First-principles data

We ran DFT-LDA on wurtzite AlN with La on 16.7% of the cation sites ((0001) film at -1% biaxial strain, one quasi-random Al40La8N48 cell, single domain) (remark: not checked against measurements) and found that its C11 is 288 GPa, its C12 is 148 GPa, its C13 is 114 GPa, its C33 is 315 GPa and its C44 is 72 GPa.
We ran r2SCAN+rVV10 on Pca21-phase Hf0.5Zr0.5O2 with tin on 6.25% of its cation sites and charge-uncompensated vacancies on 1.56% of its O sites (stress-free, one quasi-random Hf15Zr15Sn2O63 cell, single domain, axis 1 the long one and 3 along the polarization as counted from fluorite) (remark: not checked against measurements) and found that its C11 is 353 GPa, its C22 is 376 GPa, its C33 is 372 GPa, its C23 is 121 GPa, its C13 is 98 GPa and its C12 is 131 GPa.
When Be,O-codoped wurtzite Al0.75Sc0.25N with 8.33% of the cation sites occupied by Be and 8.33% of the anion sites by O (stress-free, one quasi-random Al32Sc12Be4N44O4 cell, single domain) is calculated with DFT-LDA (remark: not checked against measurements), the C11 is 286 GPa, the C12 is 131 GPa, the C13 is 118 GPa, the C33 is 208 GPa and the C44 is 98 GPa.
We ran GGA-PBEsol on Y,W-codoped polar orthorhombic Hf0.5Zr0.5O2 (Pca2₁) with 12.5% Y and 6.25% W on the cation sites (stress-free, one quasi-random Hf13Zr13Y4W2O64 cell, single domain, axis 1 the long one and 3 along the polarization as counted from fluorite) (remark: not checked against measurements) and found that its C11 is 314 GPa, its C22 is 350 GPa, its C33 is 347 GPa, its C23 is 118 GPa, its C13 is 98 GPa and its C12 is 123 GPa.
We ran r²SCAN on wurtzite Ga0.75Sc0.25N with La on 4.17% of the cation sites (stress-free, one quasi-random Ga34Sc12La2N48 cell, single domain) (remark: not checked against measurements) and found that its C11 is 276 GPa, its C12 is 134 GPa, its C13 is 114 GPa, its C33 is 249 GPa and its C44 is 74 GPa.
We ran r²SCAN on Mg-doped wurtzite ZnO with Mg on 16.7% of cation sites (stress-free, one quasi-random Zn40Mg8O48 cell, single domain) (remark: not checked against measurements) and found that its C11 is 208 GPa, its C12 is 124 GPa, its C13 is 109 GPa, its C33 is 210 GPa and its C44 is 41 GPa.
When o-HfO2 (Pca2₁, polar) ((011) film at +2% biaxial strain, single domain, axis 1 the long one and 3 along the polarization as counted from fluorite) is calculated with r²SCAN (remark: not checked against measurements), the C11 is 247 GPa, the C22 is 380 GPa, the C33 is 380 GPa, the C23 is 112 GPa, the C13 is 54 GPa and the C12 is 89 GPa.
We ran DFT-LDA on wurtzite AlN with Sr on 25% of the cation sites and Zr on 25% of the cation sites (stress-free, one quasi-random Al24Sr12Zr12N48 cell, single domain) (remark: not checked against measurements) and found that its C11 is 204 GPa, its C12 is 119 GPa, its C13 is 99 GPa, its C33 is 145 GPa and its C44 is 63 GPa.